Calculated properties

Li4Ge4AsP3 (space group R3m)
functional: r2SCAN+D3(BJ)
calculated bandgap: 0.45 eV